DFT results

With CAM-B3LYP, we obtain for AlIn5P2As3Sb in Pm (remark: doubtful: it includes the strain energy of another functional's geometry) a ΔH_mix relative to In6P2As3Sb (Pmm2) and Al6P2As3Sb (Pmm2) of 8.539 meV atom⁻¹.

With WC, we obtain for Al5InP2As3Sb in Pmm2 (remark: doubtful: it includes the strain energy of another functional's geometry) a ΔH_mix relative to In6P2As3Sb (Pmm2) and Al6P2As3Sb (Pmm2) of 9.220 meV atom⁻¹.